First-principles data

## bare Ru(0001), RuO4 adsorbed on a full inhibitor layer of 1-octanethiol (bound by OctSH → C8H17S* + ½ H2; 5.7 per nm²), less one molecule per cell,, 1.57 nm² cell
r2SCAN+rVV10 results
remark: the reference layer relaxed to a lower form
shortest distance from the molecule's O to the surface's Ru: 1.96 Å
height of the precursor's Ru above the undisturbed layer's top heavy atom: -8.3 Å
net Bader charge of the adsorbed molecule: -1.58 e

## bare W(110), bis(acetylacetonato)dioxomolybdenum adsorbed on a full inhibitor layer of (dimethylamino)trimethylsilane (bound by SiMe3(NMe2) → SiC5H14N* + ½ H2; 2.0 per nm²), less one molecule per cell,, 1.48 nm² cell
rev-vdW-DF2//r2SCAN+rVV10 results
remark: not checked against measurements
molecular adsorption energy (negative if bound): -4.56 eV